Compound	Symmetry	Case	Functional	Remark	Ionization potential [eV]	experiment
Sr2ZrTiO6	I4/m	(100) surface, 11.2 Å film	GGA-PBEsol	-	6.18	-
stishovite (silicon dioxide)	P4_2/mnm	(110) slab, 14.8 Å film	DFT-LDA	-	8.18	SiO2 (amorphous): ionisation energy = 9.4 eV
Al2InGa3Sb6 (aluminum indium gallium antimonide)	P31m	(10-10) slab, 6.6 Å film	GGA-PBEsol	-	5.00	-
zirconium(IV) sulfide	-	two-dimensional crystal	GGA-PBE	-	6.36	-
KNaTe (potassium sodium telluride)	Pnma	(001) slab, 9.2 Å film	DFT-LDA	-	3.71	-
(111) trimagnesium diphosphide surface	Pn-3m	3.5 Å film	GGA-PBEsol	-	4.19	-
MoSSe	Pm	two-dimensional crystal, 1 layer	PBE0@PBE	doubtful	6.54	-
(110) B3 aluminium phosphide surface	-	5.8 Å film	GGA-PBEsol	-	5.59	-